crystal	symmetry	system	theory	remark	result
Sr2In2O5	C2/m	-	r2SCAN	-	electronic dielectric constant 4.02; ionic dielectric constant 9.97; refr. index 2.00; linear birefringence 0.033; R (below E_g) 0.112; electronic polarizability 16.0 Å³ per formula unit
Ba6PtO5	C2/m	-	r2SCAN	has imaginary modes	most negative phonon frequency -22 cm^-1; maximum phonon wavenumber 397 cm^-1; highest long-wavelength LO phonon frequency ω_LO 397 cm^-1
Ta2NiZn2O8	C2/c, #15	-	HSE06	-	electronic dielectric constant 4.28; refr. index 2.07; linear birefringence 0.065; R (below E_g) 0.121; electronic polarizability 18.0 Å³ per formula unit
AgMg2GaSe4	I-42m	holes	r2SCAN + SOC	-	S (900 K, doping 1e+18 cm⁻³) 807 μV K⁻¹; S (900 K, doping 1e+19 cm⁻³) 609 μV K⁻¹; S (900 K, doping 1e+20 cm⁻³) 411 μV K⁻¹; S (900 K, doping 1e+21 cm⁻³) 217 μV K⁻¹
AsSeS	P21, #4	-	r2SCAN and r2SCAN+rVV10	-	n_b 2.491; refractive index for light polarized at θ = 44° from z and φ = 0° from x 2.586; refractive index for light polarized at θ = 46° from z and φ = 180° from x 2.691
Al2ZnTe3Se	P1, #1	-	r2SCAN+rVV10 and r2SCAN	signs depend on the cell's orientation	e11 coefficient 0.01 C/m2; e12 coefficient 0.00 C/m2; e13 coefficient 0.00 C/m2; e14 coefficient 0.06 C/m2; e15 coefficient 0.03 C/m2; e16 coefficient 0.00 C/m2
PtCa2O4	Cmmm, #65	holes	r2SCAN + SOC	-	S (900 K, doping 1e+18 cm⁻³) 771 μV K⁻¹; S (900 K, doping 1e+19 cm⁻³) 573 μV K⁻¹; S (900 K, doping 1e+20 cm⁻³) 376 μV K⁻¹; S (900 K, doping 1e+21 cm⁻³) 184 μV K⁻¹
KZnBH4Cl2	P21/m, #11	holes	r2SCAN + SOC	The holes are so heavy that they may hop rather than move in bands, which the calculation assumes	S (600 K, doping 1e+18 cm⁻³) 761 μV K⁻¹; S (600 K, doping 1e+19 cm⁻³) 562 μV K⁻¹; S (600 K, doping 1e+20 cm⁻³) 364 μV K⁻¹; S (600 K, doping 1e+21 cm⁻³) 160 μV K⁻¹
WScN3	P21/m, #11	-	r2SCAN	-	root-mean-square displacement of nitrogen atoms along a at 298 K 0.080 angstrom; r.m.s. amplitude of vibration of nitrogen parallel to the b axis at 298 K 0.073 angstrom; rms vibrational amplitude of nitrogen in the c direction at 298 K 0.087 angstrom
ordered In0.75Al0.25N	Cm, #8	-	r2SCAN	-	root-mean-square displacement of nitrogen atoms along a at 298 K 0.072 angstrom; r.m.s. amplitude of vibration of nitrogen parallel to the b axis at 298 K 0.073 angstrom; rms vibrational amplitude of nitrogen in the c direction at 298 K 0.072 angstrom
CaGeF	R-3m, #166	temperature: 300 K	r2SCAN	-	intragranular κ_lat along the a axis (grain size 100 nm) 3.0 W m⁻¹ K⁻¹; intragranular κ_lat along the b axis (grain size 100 nm) 3.0 W m⁻¹ K⁻¹; grain-interior phonon thermal conductivity parallel to c at 100 nm grain size 2.7 W m⁻¹ K⁻¹
BTe	R-3m, #166	temperature: 600 K	r2SCAN+rVV10	-	median v_g of heat-carrying phonons along the κ_max direction 2.1 km/s; median heat-carrier lifetime in the most thermally conductive direction 24 ps
InGa7Sb8	F-43m	-	r2SCAN+rVV10	-	one-dimensional rms displacement of In atoms at 0 K 0.042 angstrom; one-dimensional rms displacement of Ga atoms at 0 K 0.046 angstrom; one-dimensional rms displacement of Sb atoms at 0 K 0.039 angstrom
suolunite (Ca2Si2O5(OH)2·H2O)	-	-	r2SCAN	-	Fröhlich polaron constant α of conduction electrons 2.49; electron polaron binding energy 176 meV; electron-polaron mass m_pol 0.78 m0; Frohlich coupling strength for holes 8.00; average ħω_LO 68 meV
IrGaCa2O6	P21/c, #14	-	r2SCAN	-	calcium phonon band centre 214 cm^-1; gallium phonon band centre 216 cm^-1; iridium phonon band centre 200 cm^-1; oxygen phonon band centre 418 cm^-1
Ca2LiSiN3	P21/c, #14	temperature: 600 K	r2SCAN	-	wavenumber below which vibrational modes carry 50% of the heat current 68 cm^-1; wavenumber below which vibrational modes carry 90% of the heat current 311 cm^-1